Calculated properties

## bare Cu(111) surface relative to amorphous SiO2 with 4.1 OH nm⁻², initial uptake of (cyclopentadienyl)tris(dimethylamido)hafnium after the inhibitor aniline (100 Pa; a layer with a one-molecule gap in each cell wherever it stays), precursor pressure of 10 Pa
transition-state theory on rev-vdW-DF2//r2SCAN+rVV10 (no better than guessing on published processes) results
remark: this method missed its lab check on sticking probabilities; first steps on ideal surfaces, not a film's selectivity; one patch of a glass that a learned potential made; the slab has a lower form; this approach missed its lab check on selectivity; uptake on Cu(111) is rough
log10 of the uptake selectivity for Cu(111) over SiO2 (ratio of rates) at 150 °C: -1.6
log10 of the uptake selectivity for Cu(111) over SiO2 (ratio of rates) at 250 °C: -2.5
log10 of the uptake selectivity for Cu(111) over SiO2 (ratio of rates) at 350 °C: -3.1